Computed values

compound	space group	theory	result
hexagonal Ni2 Sn1 Y1	P6_3/mmc	r²SCAN	average Bader volume per Y atom 14.9 Å^3; average Bader volume per Ni atom 16.7 Å^3; average Bader volume per Sn atom 22.1 Å^3
tetragonal Ge1 Pt1 V2	P4/mmm	r²SCAN	V 3d electron count per atom (filled states) 3.9; occupied V 3d band centre relative to E_F -1.85 eV; Pt 5d electron count per atom (filled states) 8.9; occupied Pt 5d band centre relative to E_F -4.19 eV; Ge 4s electron count per atom (filled states) 1.4; occupied Ge 4s band centre relative to E_F -9.83 eV
K2PuBr2Cl4	C2/m	r2SCAN+U	theoretical E_g 1.47 eV
LiScTeS4	Imma	r²SCAN	E(VB) − E(VB−1) 0.30 eV
trigonal Ge2 Ir2 La1 Mg1	P-3m1	r²SCAN	Mg quadrupolar coupling magnitude 3.44 MHz; highest ν_NQR(Mg) 1.03 MHz; V_zz(Ge) 10.6 ×10²¹ V/m²; EFG asymmetry parameter η at the Ge site 0.00; Ge quadrupolar coupling magnitude 50.0 MHz; highest ν_NQR(Ge) 8.34 MHz
triclinic Ga1 In1 S3 Te1 Zn1	P1	r2SCAN+rVV10	m_e* at 9° from [1−10] 0.20 m_0; m_e* at 9° from [11−1] 0.21 m_0; m_e* at 14° from [111] 0.29 m_0
tetragonal Ca1 Cu2 Ge1 S4	I-42m	r²SCAN	effective mass of holes in the a–b plane 1.2 m_0; hole mass parallel to the c-axis 0.82 m_0
trigonal Br3 I4 Se1 Ta3	P3m1	r2SCAN + spin-orbit coupling	spin-orbit-induced spin splitting in the valence band 35 meV; magnitude of the conduction-band spin splitting 28 meV; coefficient α of the linear-in-k spin splitting in the conduction band 0.12 eV Å